DFT results

crystal  symmetry  system  method  remark  result
NiGaAlO₄  Imma  In substituting for Ga, 1 in every 4 substituted  DFT-r2SCAN  not the ground state  computed widest DOS gap near the Fermi level E_F 1.768 eV; computed energy separation between the highest filled and lowest empty states 1.768 eV
lead(IV) oxide  Pnma  (100) surface plane, slab thickness = 8.1 Å  WC  -  surface energy γ 0.60 J m-2